With r²SCAN, we obtain for Ti3SnO (space group Pm-3m) a magnetic moment per atom of 0.67 Bohr magnetons per atom.
Calculations on VCrPt14 (space group P4/mmm) with r²SCAN yield a V 3d projected DOS at the Fermi level (states/eV per V atom) of 1.29, a Cr 3d projected DOS at the Fermi level (states/eV per Cr atom) of 1.10 and a Pt 5d projected DOS at the Fermi level (states/eV per Pt atom) of 1.08.